{"compound": "C on O's site near the interface of amorphous Al2O3 on β-Ga2O3(-201)", "system": "site 3.4 Å deep in the β-Ga2O3 layer from interface 1", "method": "HSE06", "remark": "one site in one model; this method missed its lab check", "thermodynamic transition level ε(+2/+1) relative to the β-Ga2O3 VBM [eV]": 2.92, "thermodynamic transition level ε(+1/-1) relative to the β-Ga2O3 VBM [eV]": 3.03, "thermodynamic transition level ε(-1/-2) relative to the β-Ga2O3 VBM [eV]": 3.97}
{"compound": "single O vacancy in the near-interface region of an amorphous SiO2/(-201)-oriented β-Ga2O3 structure", "system": "site with 2 Ga and 1 Si neighbors in amorphous SiO2, 0.4 Å away from interface 2", "method": "r2SCAN", "remark": "one site in one model; the same calculation in HSE06 missed its lab check", "thermodynamic transition level ε(+2/+1) relative to the β-Ga2O3 VBM [eV]": 2.51, "thermodynamic transition level ε(+1/0) relative to the β-Ga2O3 VBM [eV]": 2.77}